DFT results

DFT-r2SCAN run on V₁₄Cr (P4₂/mnm, No. 136) finished: net magnetization = 0.00 μB per atom
DFT-r2SCAN run on NaSc₃(H₂PO₃)₆(HPO₃)₂ (P-1, No. 2) finished: energy separation between the two highest valence bands = 0.03 eV
DFT-r2SCAN run on TiNiAl (P-62m, No. 189) finished: lightness (L*) = 81, colour parameter a* = -1, CIELAB b* = 4, CIELAB chroma C* = 4
DFT-r2SCAN run on Zn2Ga5Sn (Immm) finished: occupation n_5s per Sn atom = 1.7, band center ε_5s − E_F of occupied Sn states = -6.42 eV, occupation n_5p per Sn atom = 2.3, band center ε_5p − E_F of occupied Sn states = -3.02 eV